We ran TASK on interstitial H near the interface of amorphous SiO2 on amorphous InGaZnO4 (1.5 Å into the amorphous SiO2 from interface 1, bonded to 1 O at charge +1, bonded to 1 In + 1 Zn at charge -1) (remark: one site in one model; one charge is only metastable; not converged with the cell's size; its depth differs with its charge; the same calculation in HSE06 missed its lab check) and found that its (+1/-1) charge transition level above the VBM of amorphous InGaZnO4 is 3.38 eV.
We ran HISS on a near-interface O vacancy with 2 N substituted for 2 O beside it, for amorphous Al2O3 on amorphous InGaZnO4 (at a depth of 0.7 Å in amorphous InGaZnO4 from interface 2) (remark: one site in one model; the glass itself may hold the carrier; the defect moves or rebonds away from this site; includes a wider rearrangement of the stack; an unsure charge correction; the same calculation in HSE06 missed its lab check) and found that its (+4/+1) charge transition level above the VBM of amorphous InGaZnO4 is 2.77 eV and its (+4/0) charge transition level above the VBM of amorphous InGaZnO4 is 2.72 eV.